| crystal | symmetry | case | theory | remark | result |
|---|---|---|---|---|---|
| Hg3ZnSe4 | R3m | - | PET-OMat-S (machine-learned potential) | - | E_f -0.30 eV atom⁻¹ |
| CaGa2As2 | No. 166 | - | evGW@r²SCAN | - | calculated E_gap 0.54 eV |
| MnRhTe | No. 216 | - | r2SCAN meta-GGA | - | softest optical mode frequency at q = 0 (negative if unstable) 162.9 cm^-1 |
| ordered Zr0.5Ti0.5Se2 | No. 12 | - | r2SCAN meta-GGA | doubtful: it includes the strain energy of another functional's geometry | E_f -1.42 eV atom⁻¹ |
| K2AcScSe4 | No. 10 | - | DD-r²SCANH | - | calculated E_gap 3.26 eV |
| Gd2MnFe2 | No. 71 | at 7.5 GPa | LDA+U | - | average DOS within approximately ±0.2 eV of the Fermi level 1.017 states/eV per atom; spin polarisation of the electronic states near the Fermi level -1.37 %; largest on-site spin moment 6.995 μB |
| TaNb3C2N2 | P-6m2 | - | r2SCAN meta-GGA | - | ρab (phonon-limited, 300 K) 40.92 μΩ·cm; c-axis electron-phonon resistivity at 300 K 42.69 μΩ·cm; total EPC strength λ 0.683; electron mean free path at 300 K 3.632 nm |
| SrCaZnBiAs | No. 36 | - | HSE06 hybrid DFT | - | calculated E_gap 0.82 eV |
| ordered MgSe0.25Te0.75 | No. 65 | - | PET-OMAD-S (machine-learned potential) | without LO-TO splitting | maximum zone-center phonon frequency (no LO-TO splitting) 292 cm^-1 |
| Cd3Pt4Li | No. 139 | keeping the Cd3Pt4In lattice | optB86b-vdW | - | average DOS within approximately ±0.2 eV of the Fermi level 0.320 states/eV per atom |
| CaAg2SiSeS3 | No. 1 | - | DFT-LDA | doubtful: it relaxed to a cell whose proportions differ from the given one's by over 8% | mean atomic volume 20.5 Å³/atom |
| NiAlGe | No. 216 | at 8 GPa | HSE06 hybrid DFT | - | average DOS within approximately ±0.2 eV of the Fermi level 0.260 states/eV per atom; average Fermi velocity 11.46 10⁵ m/s |
| cubic double perovskite Sr2MgMoO6 | - | - | DFT (PBEsol) | - | E_f -2.73 eV atom⁻¹ |
| Zr2GaSb3 | P-4m2 | - | PET-MAD-S 1.6 (machine-learned potential) | without LO-TO splitting | maximum zone-center phonon frequency (no LO-TO splitting) 188 cm^-1 |
| GaBr2I | No. 2 | - | DFT-LDA | without LO-TO splitting | maximum zone-center phonon frequency (no LO-TO splitting) 319 cm^-1 |
| ScZn4Al | F-43m | - | DFT-LDA | - | mean atomic volume 14.9 Å³/atom |
| LaCS | No. 12 | - | DFT (PBEsol) | - | mean atomic volume 21.2 Å³/atom |
| BaZnCd3 | No. 107 | - | MS1 | - | calculated E_gap 0.00 eV |
| LaTaSi3 | P63/mmc | - | PET-OMAD-S (machine-learned potential) | - | K0 124 GPa |
| Ba2CoAgC | No. 123 | at 6 GPa | DFT (PBEsol) | - | softest optical mode frequency at q = 0 (negative if unstable) -29.57 cm^-1 |
| ordered Sn0.5Ge0.5Se0.5Te0.5 | No. 160 | at 1.5 GPa | DFT (PBEsol) | - | mean atomic volume 25.5 Å³/atom |
| CoAgGaSe2S | P1 | - | r2SCAN meta-GGA | not the ground state | mean atomic volume 22.6 Å³/atom |
| IrCo7 | No. 225 | - | HSE06 hybrid DFT | without LO-TO splitting | maximum zone-center phonon frequency (no LO-TO splitting) 301 cm^-1 |
| HgPbS2 | No. 115 | at 2 GPa | DFT-LDA | without LO-TO splitting | maximum zone-center phonon frequency (no LO-TO splitting) 272 cm^-1 |